Simulation summary

| compound | symmetry | system | method | remark | result |
|---|---|---|---|---|---|
| (11-20)-oriented trigonal RbK3Na2As2 surface | P3m1 | 5.3 Å film | HISS | - | electron affinity 1.8 eV |
| monoclinic Fe4Ir3Ni | C2/m | substitutional Co on the Ir site (next to 8 Fe and 4 Ni), 1 in 12 | r2SCAN | not the ground state | density of states within about 0.4 eV of the Fermi level 1.042 states/eV per atom; spin polarisation near the Fermi level -10.25 %; net spin moment of the cell 52.79 μB; largest spin moment on one atom 2.903 μB |
| (11-20)-oriented trigonal ScAu2Zn2Ga surface | P-3m1 | 8.9 Å film | r2SCAN+SOC | doubtful: it includes the strain energy of another functional's geometry | surface energy 1.0 J/m² |
| rhombohedral Y2PtAl6Ge4 | R-3m | neutral Pt-site vacancy, 52-atom cell, from the pure elements | HSE06 | doubtful: it includes the strain energy of another functional's geometry | defect formation energy 5.1 eV |
| (100)-oriented tetragonal Rb2TiCl4Br2 surface | I4/mmm | 10.7 Å film | HISS | - | electron affinity 4.3 eV |
| MgSc2Zr | P4/mmm | - | HSE06 | - | density of states within about 0.4 eV of the Fermi level 0.751 states/eV per atom |
| (110)-oriented monoclinic Pt2Ni3B2 surface | C2/m | 8.4 Å film | r2SCAN+rVV10 | - | density of states within about 0.2 eV of the Fermi level 0.584 states/eV per atom |
| (110)-oriented tetragonal Hf3RuPd2 surface | P4/mmm | 4.5 Å film | LDA | - | density of states within about 0.2 eV of the Fermi level 0.750 states/eV per atom |
| Tl2PdClBr3 | Amm2 | - | PBEsol | - | energy of formation -0.8 eV per atom |
| BeZnTe2 | - | (010)-oriented slab, about 8 Å thick ({11-20} on the underlying hexagonal axes) | rev-vdW-DF2 | - | electron affinity 3.4 eV |
| Au3Ag2In | P2/m | (001) surface, 19.2 Å film | PBEsol | - | surface energy 0.9 J/m² |
| (100)-oriented PbFCl-type BaFI surface | - | 13.8 Å film | AM05 | - | ionization potential 4.9 eV |